Computed values

H2O2-induced Ge–Si bond oxidation with F⁻ participation in aqueous medium for a cluster mimicking SiGe (GeH(SiH3)2-SiH3), 3 further explicit waters, etchant at 1 mol/L, its parts already together, an alternative to the lowest path found, multistep oxidation | PBE0-D3(BJ)/SMD//B3LYP-D4 (remark: this method missed its lab check; rough, as a constrained structure stands in for a saddle; ωB97M-V's barriers for Ge and SiGe are far above those from measured etch rates) | free energy of activation ΔG_act (25 °C, max. rise from reactants or any prior minimum): 89.8 kJ mol⁻¹
amorphous In-Ga-Zn oxide (In:Ga:Zn = 5:1:6), In atom (bonded to 5 O; 3.99 Å from the defect) at an O vacancy holding two H (charge 0; as two H on metals; the missing O was bonded to 4 Zn; nearest metals Zn at 1.9 Å, Zn at 1.9 Å, Zn at 1.9 Å, Zn at 2.2 Å and Ga at 3.5 Å) | HSE06 on r2SCAN geometries (remark: such values missed their lab check, which had only other elements; a learned potential made the glass) | ¹¹⁵In NMR quadrupolar coupling parameter C_Q: 219 MHz
gaseous FeBr2, name: iron dibromide | binary-encounter-Bethe (BEB) theory on G0W0 levels//ωB97X-D3(BJ) (remark: not checked against measurements) | Maxwellian-averaged ionization rate coefficient at an electron temperature of 2 eV: 3.6e-16 m³/s | Maxwellian-averaged ionization rate coefficient at an electron temperature of 3 eV: 3.1e-15 m³/s | Maxwellian-averaged ionization rate coefficient at an electron temperature of 5 eV: 1.9e-14 m³/s | Maxwellian-averaged ionization rate coefficient at an electron temperature of 10 eV: 9.3e-14 m³/s
Zn/Mo co-substituted ZrO2 (monoclinic, P21/c) with cation fractions of 6.25% and 6.25%, respectively, stress-free, one quasi-random Zr28Zn2Mo2O64 cell | DFT (PBEsol) | average clamped static dielectric constant: 23.0 | minimum principal static dielectric constant (clamped, constant strain): 18.6 | middle eigenvalue of the static dielectric tensor at fixed strain: 24.4 | ε_max^S (static, largest principal value): 26.0
polar orthorhombic (Pca21) ZrO2 with Ba on 6.25% of the cation sites and W on 6.25% of the cation sites, stress-free, one quasi-random Zr28Ba2W2O64 cell, uniform polarization reversal with oxygen crossing the cation planes, through Pbcm | DFT (PBEsol) (remark: the same calculation in r2SCAN+rVV10 missed its lab check; real films switch at far lower fields) | theoretical intrinsic coercivity from the steepest slope of the polarization-reversal path, forward: 13.4 MV/cm | backward intrinsic coercive field (maximum-slope estimate from the switching path): 10.9 MV/cm
monoclinic HfO2, Mg(Hf)–Li(i), charge 0, spin 1/2, about C1 symmetry, nucleus: Mg with 6 O at 2.01 to 2.27 Å and 1 Li at 2.35 Å, part of the defect, 2.26 Å from the atom with the most spin | DD-PBE0 on HSE06 geometries (remark: this charge is never the stable one; the isotropic part lacks core polarization) | ²⁵Mg isotropic hyperfine coupling constant: 1.59 MHz | axial component b of the ²⁵Mg hyperfine tensor (A∥ = A_iso + 2b): -0.22 MHz
amorphous In-Ga-Zn oxide (In:Ga:Zn = 2:3:1), O atom (bonded to 3 Ga; 2.73 Å from the defect) at an O vacancy (charge 0; the missing O was bonded to 2 Ga and 1 Zn; nearest metals Ga at 1.6 Å, Ga at 1.7 Å, Zn at 2.7 Å, Ga at 3.4 Å and Zn at 3.5 Å) | r2SCAN meta-GGA (remark: not checked against measurements; a learned potential made the glass; with the core hole its sign may differ) | initial-state ΔBE(O 1s) vs. the O mean in the defect-free film: 0.21 eV | defect-induced initial-state shift in the O 1s binding energy of the same atom: -0.08 eV
the aqueous oxidation of the Si-H bond of SiF3-H by H2O2 with NH3, 3 further explicit waters, etchant at 1 mol/L, its parts already together, multistep oxidation | ωB97M-V/SMD//B3LYP-D4 (remark: this method missed its lab check; probably too high, as this functional overestimates saddles with a long O-O bond) | electronic energy of the third transition state relative to the separated reactants (H-O forms, Si-H breaks, O-O breaks and H transfer): -10.4 kJ/mol
amorphous Ga-Zn oxide (Ga:Zn = 2:1), Ga atom (bonded to 4 O; 3.73 Å from the defect) at an O vacancy (charge +2; the missing O was bonded to 2 Ga and 1 Zn; nearest metals Ga at 1.8 Å, Zn at 2.3 Å, Ga at 2.4 Å, Ga at 3.1 Å and Ga at 3.1 Å) | HSE06 on r2SCAN geometries (remark: such values missed their lab check; a learned potential made the glass) | ⁷¹Ga quadrupolar coupling constant C_Q: -16.9 MHz
ZB GaAs, O(As) defect, net spin 0 μB at charge +1 and 1 μB at charge 0 | HSE06 hybrid DFT (remark: one charge is never the lowest (negative U); such values missed their lab check) | full width at half maximum of the emission band at 0 K for hole capture at charge 0: 0.18 eV
Hf/C co-substituted wurtzite Al0.75Sc0.25N (2.08% of cation sites Hf, 2.08% of anion sites C), stress-free, one quasi-random Al35Sc12HfCN47 cell, uniform polarization reversal through the layered hexagonal structure | DFT (PBEsol) (remark: the same calculation in r2SCAN+rVV10 missed its lab check; real films switch at far lower fields) | theoretical intrinsic coercivity from the steepest slope of the polarization-reversal path, forward: 11.6 MV/cm | backward intrinsic coercive field (maximum-slope estimate from the switching path): 12.2 MV/cm
ZrSiO4 [I41/amd, tetragonal], La(Zr)–N(O), charge +1, spin 1/2, about C1 symmetry, nucleus: O with 1 Si at 1.60 Å and 2 Zr at 2.12 to 2.50 Å, 2.28 Å from the atom with the most spin | DD-PBE0 on HSE06 geometries (remark: a lower, rearranged state exists) | isotropic ¹⁷O hyperfine constant A_iso: -27.7 MHz | anisotropic ¹⁷O hyperfine coupling constant b (A∥ = a + 2b): -19.3 MHz | e²qQ/h for ¹⁷O: 3.52 MHz | N↑ − N↓ in the atom's Voronoi cell: 0.109 electrons
rutile TiO2 [P42/mnm, tetragonal], Cu(Ti) defect, net spin 5 μB at charge +2 and 4 μB at charge +1, in a metastable form at charge +1 | DD-r2SCAN (remark: the same atoms are lower as another defect; depends on the cell's size; the host itself traps this carrier about as well) | double donor level (2+/+) above Ev: 0.44 eV | double donor level (2+/+) below Ec: 3.04 eV
amorphous In-Ga-Zn oxide (In:Ga:Zn = 1:3:2), Zn atom (neighbours O at 1.90, 1.95, 2.00 and 2.03 Å; nearest metal Zn at 2.88 Å; 3.94 Å from the defect) at interstitial H (charge +1; as a hydroxyl; nearest metals Zn at 2.3 Å, Ga at 2.3 Å, Zn at 2.8 Å, Ga at 2.9 Å and Ga at 3.0 Å) | r2SCAN meta-GGA (remark: such values missed their lab check; a learned potential made the glass; includes a lasting rearrangement of the glass) | nuclear quadrupole coupling constant C_Q of ⁶⁷Zn: -24.1 MHz | quadrupole asymmetry parameter η: 0.18
monoclinic (P21/c) Hf0.5Zr0.5O2 with La on 6.25% of cation sites and Cl on 3.12% of anion sites, stress-free, one quasi-random Hf15Zr15La2O62Cl2 cell | r2SCAN+rVV10 (remark: not checked against measurements) | average high-frequency dielectric constant ε∞: 4.80
amorphous In-Zn oxide (In:Zn = 5:1), O atom (bonded to 3 In and 1 Zn at 2.02 to 2.44 Å), defect-free, quenched sample 7 | HSE06 on r2SCAN geometries (remark: such values missed their lab check; a learned potential made the glass; the sign means little, as η is near 1) | ¹⁷O quadrupole coupling constant (C_Q): 2.88 MHz
ZrSi2 [Cmcm, orthorhombic], free-standing (001) slab, 0.55 nm thick,, 3 atomic layers, 300 K, current along [100], by projection on atomic spheres | r2SCAN meta-GGA | ballistic conductance projected onto layer 1 from the top (Zr + Si), normalized to the total: 38.9 % | ballistic conductance projected onto layer 2 from the top (Zr + Si), normalized to the total: 22.1 %
InGaZnO4 [P2/m, monoclinic], Sn(In)–V(Zn), with its cations ordered, on the In site with 6 O neighbours at a mean 2.19 Å, net spin 1 μB at charge 0 and 0 μB at charge -1 | DD-r2SCAN (remark: one charge is never the lowest (negative U)) | acceptor level (0/-) above Ev: 1.54 eV | acceptor level (0/-) below Ec: 2.55 eV
aqueous half-reaction [WOF(OH)3]⁻ + H2O + e⁻ ⇌ [WF(OH)5]²⁻ | LC-ωPBE-D3(BJ)/SMD//B3LYP-D4 with no outer waters and a literature proton hydration energy (remark: the same calculation in ωB97M-V/SMD missed its lab check; the method's mean absolute error on like measurements is 0.44 V) | E°_red (vs. SHE): -1.90 V
gas-phase reaction Ru(cyclo[CHCHCHCHN])(EtCp) + Si(NH2)4 → Ru(cyclo[CHCHCHCHN])(NH2) + Si(NH2)3(cyclo[C(CH2CH3)CHCHCHCH]), second reactant: a molecular model of an amino group; surface modeled: silicon nitride | ωB97X-D3(BJ) | S(TS) − ΣS(isolated starting reactants) at 298 K and 1 bar for step 1 of 2 on the singlet path: -202.5 J/(mol K) | zero-point correction to the barrier measured from the separated reactants for step 1 of 2 on the singlet pathway: 5.9 kJ mol⁻¹
Al3Sc [Pm-3m, cubic], L12 structure, under a constant hydrostatic pressure of 8 GPa, in tension along [100], other stresses relaxed, stress and strain counted from the hydrostatic state | RPBE (remark: past the first instability in r2SCAN) | true stress in tension at 32.5% strain: 23.4 GPa | true stress in tension at 35% strain: 23.3 GPa | true stress in tension at 37.5% strain: 23.4 GPa | true stress in tension at 40% strain: 23.6 GPa | true stress in tension at 42.5% strain: 23.8 GPa | true stress in tension at 45% strain: 23.9 GPa
oxygen vacancy with 2 incorporated hydrogen atoms near the interface of amorphous SiO2 on amorphous InGaZnO4, 2.2 Å into the amorphous InGaZnO4 from interface 2 | HISS (remark: one site in one model; the defect moves or rebonds away from this site; an unsure charge correction; a lower structure may be missing; the passivant doesn't stay bonded at the defect; a nearby site is lower; a lower state of another sort isn't counted; includes a wider rearrangement of the stack; not checked against measurements) | energy change on passivation, atoms exchanged with H2 molecules, Fermi level at midgap of amorphous InGaZnO4 (negative if exothermic): -3.88 eV
wurtzite GaN co-doped with Zn (8.33% of cation sites) and Hf (8.33% of cation sites), (0001) film at +2% biaxial strain, one quasi-random Ga40Zn4Hf4N48 cell | DFT-LDA (remark: the same calculation in HSE06 missed its lab check) | computed band gap Eg (counting any defect levels): 1.6 eV
Rh [Fm-3m, cubic], Ag impurity on the (111) surface, unreconstructed, with the B step (close-packed, with a triangular microfacet), on the vicinal (332) surface with terraces 12.3 Å wide, one Ag per 8.0 Å of step | DFT (PBEsol) (remark: the same calculation in r2SCAN+rVV10 missed its lab check) | E_terrace − E_step (total energies at the most stable site of each kind, positive if the step is preferred): 0.38 eV | change in step formation energy per unit length when Ag moves from a terrace site to a step site: -47 meV/Å | log10 enrichment factor of the preferred step site over the preferred terrace site from dilute-limit Boltzmann statistics at 25 °C: 6.3 | log10 enrichment factor of the preferred step site over the preferred terrace site from dilute-limit Boltzmann statistics at 200 °C: 4.0 | log10 enrichment factor of the preferred step site over the preferred terrace site from dilute-limit Boltzmann statistics at 400 °C: 2.8